RuEuGe [P4/nmm] was studied in DFT (r2SCAN), where its volume-normalized absorption cross section of a small nanosphere in water (400–700 nm) equals 17 μm²/μm³ and its volume-normalized absorption cross section of a small nanosphere in water (700–1350 nm) equals 5.0 μm²/μm³.
Hf2BSe [R-3m] was studied in DFT (r2SCAN), where its volume-normalized absorption cross section of a small nanosphere in water (400–700 nm) equals 13 μm²/μm³ and its volume-normalized absorption cross section of a small nanosphere in water (700–1350 nm) equals 8.8 μm²/μm³.
Within DFT (r2SCAN), Cu6Zr2Mg [P6/mmm] is found to have a volume-normalized absorption cross section of a small nanosphere in water (400–700 nm) of 18 μm²/μm³ and a volume-normalized absorption cross section of a small nanosphere in water (700–1350 nm) of 3.9 μm²/μm³.
Within DFT (r2SCAN), AlGa3Au4Y2 [P-4m2] is found to have a volume-normalized absorption cross section of a small nanosphere in water (400–700 nm) of 21 μm²/μm³ and a volume-normalized absorption cross section of a small nanosphere in water (700–1350 nm) of 6.2 μm²/μm³.
MgAuSb [F-43m] was studied in DFT (r2SCAN), where its volume-normalized absorption cross section of a small nanosphere in water (400–700 nm) equals 8.5 μm²/μm³ and its volume-normalized absorption cross section of a small nanosphere in water (700–1350 nm) equals 4.4 μm²/μm³.
GaAgMgSc [F-43m] was studied in DFT (r2SCAN), where its volume-normalized absorption cross section of a small nanosphere in water (400–700 nm) equals 16 μm²/μm³ and its volume-normalized absorption cross section of a small nanosphere in water (700–1350 nm) equals 5.8 μm²/μm³.
Within DFT (r2SCAN), AuTi2ZrC [P4/mmm] is found to have a volume-normalized absorption cross section of a small nanosphere in water (400–700 nm) of 14 μm²/μm³ and a volume-normalized absorption cross section of a small nanosphere in water (700–1350 nm) of 4.3 μm²/μm³.
Within DFT (r2SCAN), CuRh4Hf3 [Pmmm] is found to have a volume-normalized absorption cross section of a small nanosphere in water (400–700 nm) of 11 μm²/μm³ and a volume-normalized absorption cross section of a small nanosphere in water (700–1350 nm) of 5.4 μm²/μm³.
Within DFT (r2SCAN), Nb5Si2P [I4/mcm] is found to have a volume-normalized absorption cross section of a small nanosphere in water (400–700 nm) of 14 μm²/μm³ and a volume-normalized absorption cross section of a small nanosphere in water (700–1350 nm) of 5.5 μm²/μm³.
Within r2SCAN+rVV10, CuTl3Te2Se6 [C2/m] is found to have a volume-normalized absorption cross section of a small nanosphere in water (400–700 nm) of 12 μm²/μm³ and a volume-normalized absorption cross section of a small nanosphere in water (700–1350 nm) of 2.8 μm²/μm³.
Within DFT (r2SCAN), GaZn14Mg [Amm2] is found to have a volume-normalized absorption cross section of a small nanosphere in water (400–700 nm) of 4.2 μm²/μm³ and a volume-normalized absorption cross section of a small nanosphere in water (700–1350 nm) of 2.1 μm²/μm³.
Pd3Ba2Si5 [Ibam] was studied in DFT (r2SCAN), where its volume-normalized absorption cross section of a small nanosphere in water (400–700 nm) equals 22 μm²/μm³ and its volume-normalized absorption cross section of a small nanosphere in water (700–1350 nm) equals 7.4 μm²/μm³.
Hg2Na [P6/mmm] was studied in DFT (r2SCAN), where its volume-normalized absorption cross section of a small nanosphere in water (400–700 nm) equals 20 μm²/μm³ and its volume-normalized absorption cross section of a small nanosphere in water (700–1350 nm) equals 5.5 μm²/μm³.
PdAuBi4 [I4/mcm] was studied in r2SCAN+rVV10, where its volume-normalized absorption cross section of a small nanosphere in water (400–700 nm) equals 11 μm²/μm³ and its volume-normalized absorption cross section of a small nanosphere in water (700–1350 nm) equals 3.6 μm²/μm³.
Within DFT (r2SCAN), Al4Pt3IrLa2 [P-4m2] is found to have a volume-normalized absorption cross section of a small nanosphere in water (400–700 nm) of 21 μm²/μm³ and a volume-normalized absorption cross section of a small nanosphere in water (700–1350 nm) of 5.6 μm²/μm³.
Within DFT (r2SCAN), Zr4N5 [I4/m] is found to have a volume-normalized absorption cross section of a small nanosphere in water (400–700 nm) of 8.5 μm²/μm³ and a volume-normalized absorption cross section of a small nanosphere in water (700–1350 nm) of 16 μm²/μm³.
ordered CoTe1.5Se0.5 [C2/m] was studied in r2SCAN+rVV10, where its volume-normalized absorption cross section of a small nanosphere in water (400–700 nm) equals 18 μm²/μm³ and its volume-normalized absorption cross section of a small nanosphere in water (700–1350 nm) equals 6.5 μm²/μm³.
Within DFT (r2SCAN), Zn4Cu15Pt [P4/mmm] is found to have a volume-normalized absorption cross section of a small nanosphere in water (400–700 nm) of 26 μm²/μm³ and a volume-normalized absorption cross section of a small nanosphere in water (700–1350 nm) of 1.5 μm²/μm³.
AlRuCoMn [F-43m] was studied in DFT (r2SCAN), where its volume-normalized absorption cross section of a small nanosphere in water (400–700 nm) equals 9.3 μm²/μm³ and its volume-normalized absorption cross section of a small nanosphere in water (700–1350 nm) equals 4.5 μm²/μm³.
AlLa2Ca [P4/mmm] was studied in DFT (r2SCAN), where its volume-normalized absorption cross section of a small nanosphere in water (400–700 nm) equals 23 μm²/μm³ and its volume-normalized absorption cross section of a small nanosphere in water (700–1350 nm) equals 4.9 μm²/μm³.
Within DFT (r2SCAN), Ca2Ni3CuGe4 [P-4m2] is found to have a volume-normalized absorption cross section of a small nanosphere in water (400–700 nm) of 30 μm²/μm³ and a volume-normalized absorption cross section of a small nanosphere in water (700–1350 nm) of 4.9 μm²/μm³.
ZnIrNiSr [R3m] was studied in DFT (r2SCAN), where its volume-normalized absorption cross section of a small nanosphere in water (400–700 nm) equals 16 μm²/μm³ and its volume-normalized absorption cross section of a small nanosphere in water (700–1350 nm) equals 4.7 μm²/μm³.
PtY4PTe2 [P2/m] was studied in r2SCAN+rVV10, where its volume-normalized absorption cross section of a small nanosphere in water (400–700 nm) equals 8.2 μm²/μm³ and its volume-normalized absorption cross section of a small nanosphere in water (700–1350 nm) equals 15 μm²/μm³.
Within DFT (r2SCAN), ZrNi2Sb [P6_3/mmc] is found to have a volume-normalized absorption cross section of a small nanosphere in water (400–700 nm) of 11 μm²/μm³ and a volume-normalized absorption cross section of a small nanosphere in water (700–1350 nm) of 4.6 μm²/μm³.